Crystal, Symmetry, Case, Functional, Remark, Result
IGZO, R3m, gallium-site manganese (Mn_Ga), r2SCAN with HSE06 band edges, a further charge may be stable; the carriers may be the host's own; a charge may not be stable; this method missed its lab check, highest stable charge q 2 e
2H-tungsten(IV) selenide, -, tungsten-site titanium (Ti_W), DFT-HSE06, a lower state may be missing; this method missed its lab check, highest stable charge q 0.00 e
zirconium(IV) oxide, P4₂/nmc, magnesium in an interstitial position (Mgᵢ), r2SCAN with HSE06 band edges, a lower state may be missing; a further charge may be stable, highest stable charge q 2 e; lowest value of q among the stable charge states 0.00 e
cubic gallium monophosphide, -, gallium-site arsenic (As_Ga), DFT-HSE06, -, highest stable charge q 2 e
zinc-blende GeSi, F-43m, Sb on Si's site, DFT-HSE06, a further charge may be stable; this method missed its lab check, highest stable charge q 1 e; lowest value of q among the stable charge states 0.00 e
cubic gallium(III) antimonide, -, aluminum in an interstitial position (Alᵢ), DD-RSH-CAM, a lower state may be missing; this method missed its lab check, highest stable charge q 1 e; lowest value of q among the stable charge states 0.00 e
zincblende cadmium monosulfide, -, cadmium-site lanthanum (La_Cd), DD-RSH-CAM, a further charge may be stable; this method missed its lab check, highest stable charge q 1 e; lowest value of q among the stable charge states 0.00 e
α-AlF3, R-3c, Cu on Al's site, DFT-HSE06, a further charge may be stable; this method missed its lab check, highest stable charge q 0.00 e; lowest value of q among the stable charge states -2 e
rhombohedral germanium(II) telluride, -, cobalt in an interstitial position (Coᵢ), DFT-HSE06, a lower state may be missing; a further charge may be stable; this method missed its lab check, highest stable charge q 1 e; lowest value of q among the stable charge states 0.00 e
rutile TiO2, P42/mnm, La on Ti's site, r2SCAN with HSE06 band edges, this method missed its lab check, highest stable charge q 1 e; lowest value of q among the stable charge states -1 e
zincblende carborundum, -, carbon-site nickel (Ni_C), DD-RSH-CAM, this method missed its lab check, highest stable charge q 2 e; lowest value of q among the stable charge states 0.00 e
YAl₃N₄, Cm, "yttrium-site gallium (Ga_Y), alloy with ordered site occupancies", DD-RSH-CAM, the carriers may be the host's own; a charge may not be stable, highest stable charge q 2 e